Computed values

When Co2RhAg2Al5 [Amm2, no. 38] is calculated with DFT (PBEsol), the density of states N(E) averaged over approximately E_F ± 0.4 eV is 0.388 states/eV per atom.